r²SCAN+rVV10 gives RbNaPb₂As₂ (space group P3m1) a mean on site force constant (Rb) of 32 N/m, a mean on site force constant (Na) of 25 N/m, a mean on site force constant (Pb) of 95 N/m and a mean on site force constant (As) of 98 N/m.

r²SCAN + SOC gives conduction electrons in actinium oxychloride (AcOCl) (space group P4/nmm) a Seebeck coefficient at 300 K (doping 1e+18 per cm³) of -414 μV/K, a Seebeck coefficient at 300 K (doping 1e+19 per cm³) of -222 μV/K and a Seebeck coefficient at 300 K (doping 1e+20 per cm³) of -73 μV/K.